Computed values

Formula	Space group	System	Functional	Remark	Result
MoO₂Cl⁻ + Br dissociation channel of isolated MoO₂ClBr⁻	-	-	ωB97M-V//ωB97X-D3(BJ)	not checked against measurements; a ground state's spin is unsure	energy of dissociation at 0 K 3.67 eV
melt-quenched amorphous InGaZnO₄ (quench rate 3 K/ps)	-	In atom (bonded to 5 O; 2.78 Å from the defect) at interstitial H (charge +1; as a hydroxyl; nearest metals Zn at 2.4 Å, Zn at 2.5 Å, In at 2.6 Å, In at 2.8 Å and Ga at 3.3 Å)	DFT-r2SCAN	such values missed their lab check, which had only other elements; a learned potential made the glass	indium-115 quadrupolar coupling C_Q 318 MHz; η (EFG) 0.45
gas-phase dissociative electron attachment e⁻ + Zr(NH2)2(NMe2) → Zr(NH2)(NMe2) + NH2⁻	-	-	B2GP-PLYP-D3(BJ)//ωB97X-D3(BJ)	not checked against measurements; a ground state's spin is unsure	minimum energy thermochemically required for the reaction at 0 K 3.91 eV
the gas-phase reaction SiCl3(StBu) → SiCl3 + StBu	-	-	PBE0-D3(BJ)	-	Si-S internuclear distance to the outgoing ligand in the undissociated reactant 2.092 Å; total Mayer-Wiberg bond order to the leaving ligand 1.01; relaxed stretching force constant of the bond being broken 267 N/m; total Bader charge of the departing ligand in the reactant complex -0.62 e; vertical electronic dissociation energy (unrelaxed fragments) 366 kJ/mol
a-SiO₂ (4.1 OH/nm²)	-	reaction [C4H7O2]* + Ru(tmm)(CO)3 → [C4H7O2]Ru(tmm)(CO)2* + CO (Ru(tmm)(CO)3 = tricarbonyl(trimethylenemethane)ruthenium) at a full inhibitor layer of butanoic acid (bound by nPrCOOH + OH* → C4H7O2* + H2O; 3.4 per nm²), less one molecule per cell,, 1.45 nm² supercell	rev-vdW-DF2//r2SCAN+rVV10	not checked against measurements; an unconfirmed saddle; one patch of a glass that a learned potential made; the slab has a lower form	transition-state energy relative to the separated reactants 1.13 eV; barrier height measured from the adsorbed state 1.67 eV
amorphous 1:3:2 indium-gallium-zinc oxide	-	interstitial H (charge 0; as H on metal; nearest metals Zn at 1.7 Å, Zn at 1.9 Å, Zn at 2.7 Å, In at 2.8 Å and Zn at 2.8 Å)	LAK on r2SCAN geometries	not checked against measurements; a learned potential made the glass; this form is never the stable one in HSE06	square root of the second central moment of the full EPR spectrum due to In, Ga and H hyperfine interactions 14.6 mT; standard deviation of the full EPR spectrum due to In, Ga and H hyperfine splittings excluding the largest-contributing nucleus 3.6 mT; spin participation ratio (as a fraction of a cell of about 170 atoms) 0.049
Rh2Si	Pnma	(001) surface, outer planes as cut: Si/Rh/Rh/Si at depths of 0.0/0.3/1.3/1.6 Å, axes: 5.5 × 3.9 × 7.4 Å	r2SCAN+rVV10//rev-vdW-DF2	not checked against measurements	surface energy γ (at mid-range chemical potentials) 2.59 J m⁻²
the gas-phase reaction PdCp(allyl) + NH3 → PdCp(NH2) + propene	-	-	CCSD(T)//PBE0-D3(BJ)	not checked against measurements; a ground state's spin is unsure	ΔH_rxn at 298 K 157.3 kJ/mol
gaseous HfCpH	-	name: (cyclopentadienyl)hydridohafnium	ωB97M-V//ωB97X-D3(BJ)	a ground state's spin is unsure; spin-contaminated; a structure keeps a stray imaginary mode	E(triplet) − E(singlet) 0.19 eV
polar orthorhombic HfO₂ (space group Pca2_1) with 6.25% of the cations replaced by La and 6.25% by Ta	-	unstressed, a single quasi-random Hf₂₈La₂Ta₂O₆₄ supercell, uniform P reversal in which polar and spacer layers trade places	DFT-r2SCAN	the same calculation in r2SCAN+rVV10 missed its lab check; another path to the same state is lower; real films switch at far lower fields	intrinsic coercive field from the maximum slope of the switching path, forward 13.4 MV/cm; intrinsic coercive field from the maximum slope of the switching path, backward 14.3 MV/cm
reactant complex of the gas-phase reaction Hf(MeCp)2(CH3)2 + Si(OH)2(OSiH3)2 → Hf(OSi(OH)(OSiH3)2)(MeCp)(CH3)2 + MeCpH	-	singlet; second reactant: a molecular model of a geminal silanol; surface modeled: silica; MeCpH: 1-methylcyclopentadiene	ωB97X-D3(BJ)	-	molar entropy at 298 K and 1 bar referenced to the isolated reactants -193.0 J/(mol K); Hirshfeld charge of the first reactant fragment 0.06 e
gaseous Ru(CH3O)(dmpd)	-	dmpd: 2,4-dimethylpentadienyl	ωB97X-D3(BJ)	-	electric dipole moment 1.68 D
gaseous nBuNH2	-	name: butylamine	PBE0-D3(BJ)//ωB97X-D3(BJ)	-	VIE 9.05 eV; adiabatic ionization energy 8.35 eV
isolated ZnO(101̄0) slab of 6 cation planes built from the P6_3mc wurtzite phase	-	3 adsorbed H₂O per face in a 2×1 cell (34 Å²)	r2SCAN on r2SCAN+rVV10 geometries	not checked against measurements	formation energy from bulk wurtzite (P63mc) and free H₂O molecules at 0 K -89.1 meV per cation
SiCl adsorbed on Ru(0001)	-	surface cell area 1.02 nm²	rev-vdW-DF2	at best metastable in rev-vdW-DF2; a forced packing, past saturation	adlayer formation energy per adsorbate at 15.7 nm⁻², from SiH₄(g), HCl(g) and H₂(g) -0.24 eV
an isolated pair of neutral He and Ar atoms	-	lowest electronic state found, classical scattering by the repulsive part of the potential, by centre-of-mass energy	scalar-relativistic r2SCAN	this method missed its lab check on noble gases' repulsion below 80 eV	transport cross-section σtr at E = 100 eV 1.28 Å²; transport cross-section σtr at E = 300 eV 0.565 Å²; transport cross-section σtr at E = 1000 eV 0.190 Å²; transport cross-section σtr at E = 3000 eV 0.0552 Å²
diamond cubic elemental silicon	No. 227	hydrogen interstitial defect, 1E20 defects/cc, defect charge -1, free-carrier scattering off	r2SCAN + T-matrix and Boltzmann transport	this method missed its lab check on dopants that give free carriers	lattice thermal conductivity (LTC) at T = 200 K 205 W/mK; lattice thermal conductivity (LTC) at T = 400 K 91.1 W/mK; lattice thermal conductivity (LTC) at T = 600 K 59.1 W/mK
wurtzite AlN with In on 25% of the cation sites, with the dopants filling whole columns along c	-	stress-free, Al36In12N48 cell	DFT-r2SCAN	the same calculation in r2SCAN+rVV10 missed its lab check	electronic dielectric constant in the basal plane 4.79; electronic dielectric constant along [0001] 4.98
rubidium–bismuth neutral-atom pair in isolation	-	most stable electronic state found, E = 0 for the dissociated atoms	scalar-relativistic PBE0	not checked against measurements; lacks spin-orbit coupling, which matters here	E_int at R = 1.1 Å 191.2 eV; E_int at R = 1.2 Å 129.8 eV; E_int at R = 1.3 Å 89.54 eV; E_int at R = 1.4 Å 62.33 eV; E_int at R = 1.5 Å 43.59 eV; E_int at R = 1.6 Å 30.56 eV
pristine InP(110)	-	surface In atom (bonded to 3 P, and to Cl of the adsorbate; 0.3 Å below the adsorbate-free surface's top heavy atom) beside the adsorbed product of the step HfCl4 → HfCl3* + Cl*, surface coverage 0.68 nm⁻²	HSE06 ΔSCF on r2SCAN+rVV10 geometries	its lab check passed, but had no case like this; its calibration, in a metal, may not carry over; the product may have lower forms	indium 3d5/2 ionisation energy referred to the adsorbate-free surface's vacuum level after calibration against a single measured line 449.26 eV
HF adsorbed on Ge(100)-(2×1), with one H on each dimer atom	-	coverage 0.78 per nm², intact	RPA+rSE@PBEsol//r2SCAN+rVV10	not checked against measurements	adsorption energy (negative if bound) -0.21 eV
clean (1̄11)-oriented monoclinic ZrO₂ surface	-	surface Zr atom (bonded to 6 O, and to N of the adsorbate; 0.9 Å below the adsorbate-free surface's top heavy atom; one of 2 alike) beside intact adsorbed HfCp(NMe2)3, surface coverage 0.75 nm⁻²	PBEsol ΔSCF on r2SCAN+rVV10 geometries	its lab check passed, but had no case like this; its calibration, in a metal, may not carry over; less sure for a transition metal in a compound	zirconium 3d5/2 ionisation energy referred to the adsorbate-free surface's vacuum level after calibration against a single measured line 186.13 eV
Al₂SiO₅-covered GaN(0001)	-	O atom (bonded to 1 Si at 1.59 Å and 1 Ga at 1.84 Å with an angle of 145°; 1.0 Å into the amorphous Al2SiO5 from the interface at the Ga face (0001) of GaN) in a stack	HSE06 ΔSCF	atoms' shifts narrowly missed their lab check; one small model of the interface	oxygen 1s binding energy minus its average over the interior of the amorphous Al₂SiO₅ layer -1.19 eV
polar orthorhombic (Pca21) HfO₂ with 12.5% Ce on the cation sites, the dopants filling adjacent cation planes in turn, normal to the a axis	-	unstressed, Hf₂₈Ce₄O₆₄ simulation cell, uniform polarization switching through a tetragonal intermediate structure	DFT-r2SCAN	the same calculation in r2SCAN+rVV10 missed its lab check; the tetragonal structure is no minimum here, so the path may pass by others; real films switch at far lower fields	intrinsic coercive field from the maximum slope of the switching path, forward 14.3 MV/cm; intrinsic coercive field from the maximum slope of the switching path, backward 14.3 MV/cm
clean CoSi₂(111) surface with Si–Co–Si trilayer termination	-	surface Co atom (bonded to 7 Si, and to Si of the adsorbate; 0.5 Å below the adsorbate-free surface's top heavy atom) beside reacted SiH4 (split into SiH3 (on Co) and H (on Co and Si)), surface coverage 0.91 nm⁻²	r2SCAN ΔSCF on r2SCAN+rVV10 geometries	its lab check passed, but had no case like this; its calibration, in a metal, may not carry over; other products may be lower	binding energy Eb of the cobalt 2p3/2 level with respect to the Fermi energy after calibration to one experimental line 778.54 eV
Si₄O₅N₂ with an amorphous structure	-	one He atom, transition state, bottleneck of one cell, ring atoms: 6 Si, 3 N and 3 O, center to nearest atom of unperturbed glass: 2.04 Å, shortest contact: 2.27 Å for He–O	r2SCAN+rVV10	a learned potential made the glass	atoms-in-molecules (AIM) charge on helium -0.02 e; greatest distance moved by any atom of the glass 0.26 Å; glass deformation energy E_def 0.10 eV
gaseous Y(OH)2	-	name: dihydroxoyttrium	binary-encounter-Bethe (BEB) theory on Hartree-Fock orbitals with an ωB97M-V threshold	not checked against measurements; Hartree-Fock's electronic state may differ from DFT's	total electron-impact ionization cross section at 8 eV 1.23 Å²; total electron-impact ionization cross section at 10 eV 2.01 Å²; total electron-impact ionization cross section at 12 eV 2.55 Å²; total electron-impact ionization cross section at 15 eV 3.48 Å²; total electron-impact ionization cross section at 20 eV 4.98 Å²; total electron-impact ionization cross section at 30 eV 6.81 Å²
4H-carborundum	No. 186	phosphorus–vacancy complex (P_C–V_Si), on the hexagonal site of C and the quasi-cubic site of Si, magnetic moment 1 μB at charge -2 and 0 μB at charge -3, metastable configuration at charge -3	DFT-HSE06	the same atoms are lower as another defect; such values missed their lab check	structural relaxation energy of the q = -2 state from the atomic positions of the q = -3 state 0.32 eV; Huang–Rhys factor in charge state -2, starting from the geometry of charge state -3 6.7; effective phonon energy ħΩ in charge state -2, along the -2/-3 configuration coordinate 38 meV; structural relaxation energy of the q = -3 state from the atomic positions of the q = -2 state 0.35 eV; Huang–Rhys factor in charge state -3, starting from the geometry of charge state -2 6.9; effective phonon energy ħΩ in charge state -3, along the -2/-3 configuration coordinate 42 meV
Cu₂O(100) representing native copper oxide (bridging OH density 5.6 nm⁻²) versus a-SiO₂ (OH density 4.1 nm⁻²)	-	initial uptake of HfCl4 after the inhibitor trimethoxy(propyl)silane (100 Pa; a full layer wherever it stays), gas-phase precursor at a pressure of 10 Pa	transition-state theory on HSE06-D3(BJ)//r2SCAN+rVV10 (no better than guessing on published processes)	r2SCAN+rVV10 missed its lab check on sticking probabilities; first steps on ideal surfaces, not a film's selectivity; one patch of a glass that a learned potential made; the slab has a lower form; this approach missed its lab check on selectivity	log10(rate on oxidised Cu / rate on SiO₂) at 150 °C 0.0; log10(rate on oxidised Cu / rate on SiO₂) at 250 °C 0.0; log10(rate on oxidised Cu / rate on SiO₂) at 350 °C 0.0
gas-phase dissociative ionization e⁻ + MoCl4(NEt2) → MoCl4⁺ + NEt2 + 2 e⁻	-	-	r2SCAN-D4//ωB97X-D3(BJ)	not checked against measurements	minimum energy thermochemically required for the reaction at 0 K 10.42 eV
silver at a Σ7 (321)[1̄11] symmetrical tilt grain boundary in face-centered cubic copper	-	1.05 solutes per nm² of boundary	DFT-PBEsol	the same calculation in r2SCAN missed its lab check	E_seg at the most stable site (reference: most stable site in bulk Cu, negative = bound) -0.54 eV
amorphous WO3 with 4.1 OH per nm² (a model of tungsten's native oxide)	-	reaction MoCp2H2 → MoH(C5H5)2* + H* (MoCp2H2 = bis(cyclopentadienyl)dihydridomolybdenum), 1.46 nm² cell	optB88-vdW//r2SCAN+rVV10	not checked against measurements; one patch of a glass that a learned potential made	reaction energy from the separated reactants to the adsorbed products -0.78 eV